DFT results

formula & space group & theory & result & expt. \\
\hline
trigonal bismuth iodide (BiI$_{3}$) & P$\bar{3}$1m, No. 162 & r2SCAN+rVV10 & ΔE$_{f}$ -0.5 eV per atom & BiI3 (R-3): formation enthalpy = -151 kJ/mol (298 K) \\
rhombohedral thallium barium sulfide (Tl$_{2}$BaS$_{2}$) & R$\bar{3}$m, No. 166 & r2SCAN+rVV10 & conduction-band effective mass 0.54 mₑ & - \\